r2SCAN gives Ru substituting for Si (site 1 of 2) in kyanite (Al2SiO5) (P-1) (1 in 4) a substitution energy of 8.61 eV. r²SCAN+rVV10 predicts that Cu substituting for Cd (CuCd) (next to 3 S and 1 Se) in ordered Mg0.25Cd0.75S0.75Se0.25 (P1, No. 1) (1 in 12) has a substitution energy of 1.65 eV. PET-OMat-S (machine-learned potential) predicts that vanadium substituting for W in intermetallic WRh3 (P63/mmc, No. 194) (1 in 6) has a substitution energy of -0.43 eV. r2SCAN predicts that O substituting for N in Hf4TiCN4 (I4/m) (1 in 16) has a substitution energy of -1.29 eV. r²SCAN+rVV10 gives N substituting for O (next to 1 Fe) in Sr4FeSbO8 (Cmmm) (1 in 16) (remark: not the ground state; doubtful: it includes the strain energy of another functional's geometry) a substitution energy of 4.41 eV. PBEsol predicts that Sn substituting for Y (SnY) (site 1 of 2) in cubic Y2O3 (Ia-3, No. 206) (1 in 16) has a substitution energy of 6.36 eV. SevenNet-l3i5 (machine-learned potential) gives Ag substituting for Pt in Rh7Pt (Fm-3m) (1 in 4) a substitution energy of 0.74 eV. PET-OMat-S (machine-learned potential) predicts that Al substituting for Co (AlCo) in intermetallic TiCoNi2 (P4/mmm, No. 123) (1 in 8) has a substitution energy of -0.61 eV. r2SCAN gives Ag substituting for Au (AgAu) in intermetallic YAu4 (C2/m, No. 12) (1 in 24) a substitution energy of 0.29 eV. r2SCAN gives Cs substituting for Ba (CsBa) (12-fold site) in Ba3Ti4O9 (barium titanium oxide) (R-3m, No. 166) (1 in 6) a substitution energy of 2.07 eV. PBEsol gives Pt substituting for Pd (PtPd) in intermetallic MgPd2Cu (P4/mmm, No. 123) (1 in 16) a substitution energy of -0.10 eV. SCAN+rVV10 predicts that Ba substituting for Rb in RbTe (Pbam) (1 in 16) (remark: doubtful: it includes the strain energy of another functional's geometry) has a substitution energy of -0.74 eV. r2SCAN gives O substituting for N (ON) in K3N (potassium nitride) (P63/mcm, No. 193) (1 in 6) a substitution energy of -5.21 eV. HSE06 gives Hf substituting for Zr in Zr2Ti2VN5 (R-3m) (1 in 8) (remark: doubtful: the cells may differ in a second way, such as a distortion that only some of them made, so their differences needn't come from the stated change) a substitution energy of -0.24 eV. PET-OMat-S+D3(BJ) (machine-learned potential) gives Zn substituting for Pt (ZnPt) (7-fold site) in intermetallic Nb4Pt5Sn5 (P1, No. 1) (1 in 10) a substitution energy of 2.56 eV. vdW-DF3-opt1 gives Se substituting for N (SeN) in Hf6N2O (P-31m, No. 162) (1 in 6) a substitution energy of 3.60 eV. WC predicts that I substituting for Se (ISe) in La3BiSe2 (lanthanum bismuth selenide) (P-3m1, No. 164) (1 in 8) (remark: doubtful: it includes the strain energy of another functional's geometry) has a substitution energy of 1.39 eV. r2SCAN gives In substituting for Mo (InMo) (next to 2 Mo, 5 Se and 1 Te) in ordered MoSe1.5Te0.5 (Pm, No. 6) (1 in 8) (remark: doubtful: it includes the strain energy of another functional's geometry) a substitution energy of 1.82 eV. r2SCAN gives Lu substituting for Y (LuY) in double perovskite Ba2YSbO6 (1 in 4) a substitution energy of 0.01 eV. r2SCAN gives Au substituting for Fe (AuFe) in LiLa2FeO6 (lithium lanthanum iron oxide) (R-3, No. 148) (1 in 4) (remark: not the ground state; doubtful) a substitution energy of 5.03 eV. PBEsol predicts that S substituting for Se (SSe) (site 3 of 4) in MgPb2Se3 (magnesium lead selenide) (P-3m1, No. 164) (1 in 18) has a substitution energy of -0.08 eV. PBEsol predicts that Pt substituting for Au (PtAu) (next to 2 Au and 10 Cu) in intermetallic Au3Cu13 (Amm2, No. 38) (1 in 6) has a substitution energy of -0.39 eV. PET-MAD-S 1.6 (machine-learned potential) gives Cd substituting for In (CdIn) in Cu2TlInS4 (copper thallium indium sulfide) (I-4, No. 82) (1 in 4) a substitution energy of 0.28 eV. HSE06 predicts that Ge substituting for Sn in AuIn3SnSb (Pmm2) (1 in 4) has a substitution energy of 0.16 eV. PBEsol predicts that Ga substituting for Mg (GaMg) in Ca2MgO3 (calcium magnesium oxide) (P-3m1, No. 164) (1 in 4) (remark: doubtful) has a substitution energy of 3.77 eV. r2SCAN predicts that Sb substituting for Cu (SbCu) in Ba2CuO3 (barium copper oxide) (Immm, No. 71) (1 in 5) has a substitution energy of -0.55 eV. LDA predicts that In substituting for Hg (InHg) in AgCuHgGeSe4 (I-4, No. 82) (1 in 4) (remark: doubtful: it includes the strain energy of another functional's geometry) has a substitution energy of -0.31 eV. LDA predicts that Sn substituting for Al (SnAl) in intermetallic Sc9ZrAl2 (P4/mmm, No. 123) (1 in 4) (remark: doubtful: it includes the strain energy of another functional's geometry) has a substitution energy of -0.87 eV. r²SCAN+D3(BJ)-ATM+SOC gives Sn substituting for Ti in ZrTi2N (Cmmm) (1 in 18) (remark: doubtful: it includes the strain energy of another functional's geometry) a substitution energy of 2.00 eV. HSE06 predicts that Pb substituting for Ga (PbGa) in intermetallic LaGa3 (P63/mmc, No. 194) (1 in 18) has a substitution energy of 0.69 eV. r²SCAN+rVV10 gives Si substituting for Ga (SiGa) in beta-GaS (1 in 16) a substitution energy of 1.97 eV. PBEsol gives Cl substituting for S (ClS) (site 4 of 7) in ordered InSe0.125S0.875 (Pm, No. 6) (1 in 14) (remark: doubtful: it relaxed to a cell whose proportions differ from the given one's by over 8%) a substitution energy of 0.05 eV.